Simulation summary

Within DFT-LDA, Y2PCl3 (P4/mmm) is found to have a density of electronic states g(E) within roughly 0.2 eV on either side of the Fermi level of 0.249 states/eV per atom.

ZrTaSi$_{4}$ (Amm2) was studied in SCAN, where its density of electronic states g(E) within roughly 0.2 eV on either side of the Fermi level equals 0.407 states/eV per atom.